DFT results

Within LAK, orthorhombic MoZrHf6N4 in Imm2 (remark: doubtful: it includes the strain energy of another functional's geometry) is found to have an E_mix (ref. Hf3ZrN2 and Hf3MoN2, both Amm2) of 8.040 meV/atom.